| Formula | Space group | Functional | Theoretical band gap [eV] |
|---|---|---|---|
| C8H16N2O4 | P21 | hybrid DFT (HSE06) | 6.20 |
| triclinic C5H13N3O3 | P-1, no. 2 | hybrid DFT (HSE06) | 5.69 |
| tetragonal Sc5SiTe4 | I4/m, no. 87 | hybrid DFT (HSE06) | 0.00 |
| monoclinic GaEuRb2Si4O12 | C2/c, no. 15 | DFT (r2SCAN) | 0.75 |
| triclinic C10H12AgF3N2O2 | P-1, no. 2 | hybrid DFT (HSE06) | 3.81 |
| orthorhombic Ag2KBr3 | Pmmn, no. 59 | hybrid DFT (HSE06) | 2.91 |
| monoclinic C2H14N2O16P4Sc2 | P2/c, no. 13 | hybrid DFT (HSE06) | 7.21 |
| orthorhombic CdHfO3 (cadmium hafnate) | Pnma, no. 62 | DFT (r2SCAN) | 3.10 |